- CaAs2O6 (P-31m, #162), (10-10)-oriented surface, outermost layer half a layer of CaO2, subsurface As, from the bulk band edges: r2SCAN E_vac − E_VBM 7.28 eV
- Cd8Te7Se (F-43m), (210) surface, ending in half a plane of Te over Cd, from the bulk band edges: r2SCAN+rVV10 E_vac − E_VBM 5.98 eV
- Mg3In2Se6 (R3, #146), (11-20)-oriented surface, outermost layer In2Se3, subsurface Mg2Se2, from the bulk band edges: r2SCAN+rVV10 E_vac − E_VBM 6.15 eV
- Ba3W2O9 (R-3c, #167), (10-11)-oriented surface, outermost layer O (out of BaO2), subsurface BaO (out of BaO2) and O, from the bulk band edges: HSE06 E_vac − E_VBM 7.27 eV
- Ca6Ni5O15 (P21), (010) surface, ending in Ca over O, from the bulk band edges: r2SCAN+U E_vac − E_VBM 4.37 eV
- calcite calcium carbonate, (10-11)-oriented surface, outermost layer half a layer of CaO2, subsurface CO, from the bulk band edges: HSE06 E_vac − E_VBM 7.26 eV
- CaZn2F6 (P-31m, #162), (11-20)-oriented surface, outermost layer 2 F, subsurface F, from the bulk band edges: HSE06 E_vac − E_VBM 10.04 eV
- PtB2S4O16 (P-1, #2), (-111)-oriented surface, outermost layer O (out of BO), subsurface O, B (out of BO) and 4 O, from the bulk band edges: r2SCAN+rVV10 E_vac − E_VBM 7.50 eV
- Li3PS4 (Pmn21), (100) surface, ending in Li over S, from the bulk band edges: HSE06 E_vac − E_VBM 6.83 eV
- ZnAlON (Pmc21, #26), (010)-oriented surface, outermost layer O, subsurface Al, from the bulk band edges: r2SCAN E_vac − E_VBM 5.70 eV
- orthorhombic yttrium tungstate (Pbcn, #60), (010)-oriented surface, outermost layer 2 O, subsurface 2 O, W and 2 W, from the bulk band edges: HSE06 E_vac − E_VBM 10.82 eV
- CdZnTe2 (Cm), (010) surface, ending in CdZnTe2 over CdZnTe2, from the bulk band edges: r2SCAN+rVV10 E_vac − E_VBM 5.40 eV
- Hf7TiO16 (P-1), (01-1) surface, ending in 2 O over 2 O and HfTiO2, from the bulk band edges: HSE06 E_vac − E_VBM 7.26 eV
- ordered Cd0.75Zn0.25O (Pmn21, #31), (110)-oriented surface, outermost layer Cd, subsurface O and Cd, from the bulk band edges: r2SCAN E_vac − E_VBM 5.64 eV
- BeCdSi2P4 (I-4, #82), (110)-oriented surface, outermost layer CdSiP2, subsurface P, from the bulk band edges: HSE06 E_vac − E_VBM 5.72 eV
- SnS2O6F2 (P21/c, #14), (001)-oriented surface, outermost layer O, subsurface F, from the bulk band edges: r2SCAN+rVV10 E_vac − E_VBM 8.05 eV